Q: What does HSE06@PBE give for the (100) surface plane of AlTaO₄ [C2/m] (t_film = 11.6 Å)?
A: The electron affinity is 2.93 eV.

Q: What does LDA give for Zr(Ti) in HfTiO₄ [P4̄2₁m] (1/4 substitution)?
A: The lattice constant a is 4.701 Å, the lattice constant c is 6.186 Å, the mean distance from the doped site to its 6 nearest neighbours is 2.069 Å and the change in volume per atom is 2.734 %.

Q: What does LDA give for Sn₂S₃Se [R3̄m]?
A: The bulk modulus is 43 GPa.

Task: estimate the PET-OMAD-S (machine-learned potential) result for the (11-20) surface of AuGaSeTe [R3m] (8.6 Å film).
Answer: surface energy 0.09 J/m2